Calculated properties

Within r²SCAN, CaPt2B in P6_222 is found to have a net moment of 0.00 μB/atom.

Within r²SCAN, Ir2Pt4Si5 in P2_1/m is found to have a net moment of 0.00 μB/atom.

Within optB86b-vdW, Bi2Sb2S3 in R-3m is found to have a net moment of 0.00 μB/atom.

NiCrTiS4 in Cm was studied in r²SCANh, where its net moment equals 0.00 μB/atom.

Ni3Sb2Te2 in Cm was studied in PBEsol, where its net moment equals 0.00 μB/atom.

BiInTe in R-3m was studied in r²SCAN+rVV10, where its net moment equals 0.00 μB/atom.

Within r²SCAN+U+rVV10, LuWO4 in P2/c is found to have a net moment of 0.00 μB/atom.

Ti4Ni2O in Fd-3m was studied in r²SCAN, where its net moment equals 0.44 μB/atom.

Within r²SCAN, Na4Al3Si3O12(OCN) in Ccc2 is found to have a net moment of 0.00 μB/atom.

Within r²SCAN, LiSbS2 in C2/c is found to have a net moment of 0.00 μB/atom.

CsSe4 in P2_1/c was studied in r²SCAN+rVV10, where its net moment equals 0.00 μB/atom.

Within r²SCAN, TaNi4Ir in F-43m is found to have a net moment of 0.27 μB/atom.